First-principles data

We ran PBE on the (0001) surface of Cu3Sn in P63/mmc (10.8 Å film) and found that its mean NN distance is 2.641 Å, its film thickness measured between the outermost atomic centers is 9.167 Å and its minimum interatomic distance is 2.585 Å. We ran PBE on PtCu3(111) in Pm-3m, No. 221 (film thickness 10.8 Å) and found that its mean NN distance is 2.612 Å, its film thickness measured between the outermost atomic centers is 8.582 Å and its minimum interatomic distance is 2.597 Å. We ran PBEsol on Ga2AlBAs4(11-20) in P3m1, No. 156 (film thickness 9.6 Å) and found that its mean NN distance is 2.283 Å, its film thickness measured between the outermost atomic centers is 8.490 Å and its minimum interatomic distance is 2.006 Å. When WMo2CrN4(11-20) in P-3m1, No. 164 (film thickness 4.2 Å) is calculated with LDA (remark: doubtful), the mean NN distance is 2.002 Å, the film thickness measured between the outermost atomic centers is 2.690 Å and the minimum interatomic distance is 1.922 Å. When Co4HfZrSi4(010) in C2/m, No. 12 (film thickness 7.5 Å) is calculated with PBE, the mean NN distance is 2.338 Å, the film thickness measured between the outermost atomic centers is 5.932 Å and the minimum interatomic distance is 2.204 Å. We ran PBE on ZrTaC2(110) in P4/mmm, No. 123 (film thickness 9.2 Å) and found that its mean NN distance is 2.215 Å, its film thickness measured between the outermost atomic centers is 6.953 Å and its minimum interatomic distance is 2.075 Å. When PtPdSi2(010) in Pmc21, No. 26 (film thickness 11.9 Å) is calculated with LDA, the mean NN distance is 2.378 Å, the film thickness measured between the outermost atomic centers is 10.60 Å and the minimum interatomic distance is 2.342 Å. We ran PBEsol on a sheet of Ta4Se5S3 and found that its mean NN distance is 2.505 Å, its thickness d from the bottommost to the topmost atom is 3.473 Å, its lattice parameter along the a axis is 6.763 Å, its b-axis length is 11.69 Å and its average distance from Ta to its 6 nearest neighbors is 2.541 Å.